Calculated properties

RPBE ΔSCF on r²SCAN+rVV10 geometries run on Ru(0001), with a full layer of H in fcc hollows, surface Ru atom (bonded to 9 Ru, and to F of the adsorbate; level with the adsorbate-free surface's top heavy atom) beside adsorbed atomic F, coverage 0.99 per nm² (remark: its lab check passed, but had no case like this; at best metastable, as a reacted form is lower) finished: core-level Ru 3d5/2 binding energy (from the Fermi level, calibrated to one measured line) = 280.26 eV, core-level Ru 3d5/2 binding-energy shift (relative to the substrate's own line) = 0.27 eV
PBEsol ΔSCF on r²SCAN+rVV10 geometries run on bare (110) face of RuAl, surface Ru atom (bonded to 6 Al and 4 Ru, and to Cl of the adsorbate; 0.1 Å above the adsorbate-free surface's top heavy atom; one of 3 alike) beside intact adsorbed MoOCl4, coverage = 1.00/nm2 (remark: its lab check passed, but had no case like this; its calibration, in a metal, may not carry over; at best metastable, as a reacted form is lower) finished: core-level Ru 3d5/2 binding energy (from the Fermi level, calibrated to one measured line) = 278.75 eV
PBEsol ΔSCF on r²SCAN+rVV10 geometries run on Cl-covered Si(100)-p(2×1) with all dimers doubly occupied (one Cl per dimer Si), Ru atom (bonded to 4 O) of intact adsorbed RuO4, coverage = 0.85/nm2 (remark: its lab check passed, but had no case like this; its calibration, in a metal, may not carry over; at best metastable, as a reacted form is lower; a bond of the surface opens; less sure, as electrons probably drifted into a level that the hole pulls down; functionals disagree widely; less sure for a transition metal in a compound) finished: core-level Ru 3d5/2 binding energy (from the vacuum level of the adsorbate-free surface, calibrated to one measured line) = 289.65 eV